First-principles data

* WSeTe (C2/m), 2D slab, 1L: vdW-DF work function φ 4.8 eV
* Cu4Mo (I4/mmm), (110) surface plane, 3.6 Å slab: LDA work function φ 4.6 eV